Simulation summary

r²SCAN+rVV10//rev-vdW-DF2 run on Ru(Me-amd)2(CO)2 adsorbed on Ru(0001) precovered with 12.6 Si per nm², 1.59 nm² cell, Me-amd: N,N'-dimethylacetamidinate (remark: the same calculation in rev-vdW-DF2 missed its lab check on clean surfaces; the surface itself rearranges; an adsorbed state may be short-lived; the layer has a lower arrangement that the search missed; the search may have missed a lower arrangement of the layer; it binds differently on the clean surface) finished: shift in adsorption energy vs. the clean surface (positive if weaker) = 3.29 eV
rev-vdW-DF2 run on SiH3SiH2 adsorbed on Mo(110) already carrying 2.9 (CH3)3CN adsorbates per square nanometre, 1.75 nm² surface supercell (remark: this method missed its lab check on clean surfaces; an adsorbed state may be short-lived; the clean surface's cell may differ in width) finished: shift in adsorption energy vs. the clean surface (positive if weaker) = 0.10 eV
RPBE//rev-vdW-DF2 run on atomic H on CO-precovered Rh(111) (5.7 CO/nm²), 1.57 nm² surface supercell (remark: the same calculation in rev-vdW-DF2 missed its lab check on clean surfaces; the clean surface's cell may differ in width) finished: shift in adsorption energy vs. the clean surface (positive if weaker) = -0.06 eV
RPBE//rev-vdW-DF2 run on Ni(iPr-amd)2 adsorbed on Al/Ni-terminated NiAl(110) precovered with 2.4 CH3 per nm², 1.64 nm² cell, iPr-amd: N,N'-diisopropylacetamidinate (remark: the same calculation in rev-vdW-DF2 missed its lab check on clean surfaces; it binds differently on the clean surface) finished: shift in adsorption energy vs. the clean surface (positive if weaker) = 0.62 eV
RPBE//rev-vdW-DF2 run on atomic H adsorbed on Ni/Si-terminated NiSi(111) precovered with 0.6 iPr-dad per nm², 1.54 nm² cell, iPr-dad: 1,4-diisopropyl-1,4-diazabutadiene (remark: the same calculation in rev-vdW-DF2 missed its lab check on clean surfaces; the clean surface's cell may differ in width) finished: shift in adsorption energy vs. the clean surface (positive if weaker) = 0.03 eV
optB88-vdW//rev-vdW-DF2 run on N2 adsorbed on Co/Si-terminated CoSi(100) precovered with 9.4 SiCl per nm², 1.17 nm² cell (remark: the same calculation in rev-vdW-DF2 missed its lab check on clean surfaces; it binds differently on the clean surface) finished: shift in adsorption energy vs. the clean surface (positive if weaker) = 0.84 eV
rev-vdW-DF2 run on atomic hydrogen adsorbed on iridium (111) with boron preadsorbed at 23.6 atoms/nm², 1.61 nm² surface supercell (remark: this method missed its lab check on clean surfaces; the search may have missed a lower arrangement of the layer; the clean surface's cell may differ in width) finished: shift in adsorption energy vs. the clean surface (positive if weaker) = -0.26 eV
optB88-vdW//rev-vdW-DF2 run on CH adsorbed on (112)-oriented, Si-terminated tetragonal MoSi2 after predeposition of 7.3 Si atoms per nm², 1.24 nm² surface supercell (remark: the same calculation in rev-vdW-DF2 missed its lab check on clean surfaces; the surface itself rearranges; the search may have missed a lower arrangement of the layer) finished: shift in adsorption energy vs. the clean surface (positive if weaker) = 0.30 eV
optB88-vdW//rev-vdW-DF2 run on Si2Cl6 adsorbed on Si-terminated CoSi2(111) precovered with 2.0 Co(Cp) per nm², 1.49 nm² surface supercell (remark: the same calculation in rev-vdW-DF2 missed its lab check on clean surfaces; the clean surface's cell may differ in width) finished: shift in adsorption energy vs. the clean surface (positive if weaker) = -0.24 eV
r²SCAN+rVV10//rev-vdW-DF2 run on Al(CH3)2Cl adsorbed on Al-terminated θ-CuAl2(001) precovered with 2.2 acac per nm², 1.83 nm² cell, acac: acetylacetonate (remark: the same calculation in rev-vdW-DF2 missed its lab check on clean surfaces; the surface itself rearranges; the layer has a lower arrangement that the search missed; the clean surface's cell may differ in width; it binds differently on the clean surface) finished: shift in adsorption energy vs. the clean surface (positive if weaker) = -0.12 eV